We ran r2SCAN+rVV10 on methoxo(methyl)bis(methylcyclopentadienyl)hafnium adsorbed on a full inhibitor layer of pyridine (bound by pyridine → pyridine*; 2.5 per nm²), less one molecule per cell, on clean Ru(0001) (1.57 nm² periodic slab model) and found that its minimum interatomic distance between C of the adsorbed molecule and Ru of the substrate surface is 2.25 Å, its z(Hf, precursor) − z(top heavy atom, undisturbed layer) is 2.3 Å and its adsorbate net charge from Bader analysis is -0.13 e.